First-principles data

At the ωB97M-V/C-PCM//B3LYP-D4 level, the aqueous cleavage of the Ta-O bond of TaO(OH)2-OTaO(OH)2 (a cluster model of Ta2O5) by HF (3 further explicit waters, etchant at 1 mol/L, a path on which the metal first binds the new group) (remark: this method missed its lab check; the metal has fewer neighbors than in many solids, so may react far more easily than its film; the metal may hold too few waters; ωB97M-V's barriers on metals are below measured ones; forms with a further bridge, which can be much lower, were left out) shows a Δ‡G at 25 °C (greatest increase from the reactants or any preceding local minimum) of 123.4 kJ/mol and a base-10 logarithm of the per-bond Eyring rate in s⁻¹ at 25 °C and an etchant concentration of 1 mol L⁻¹ of -8.8.
At the PBE0-D3(BJ)/SMD//B3LYP-D4 level, the aqueous cleavage of the Ge-O bond of GeF3-OSiH3 (a cluster model of SiGe's oxide) by HCl (3 further explicit waters, etchant at 1 mol/L, its parts already together, an alternative to the lowest path found, associative path) (remark: this method missed its lab check; rough, as a constrained structure stands in for a saddle) shows a Δ‡G at 25 °C (greatest increase from the reactants or any preceding local minimum) of 36.5 kJ/mol.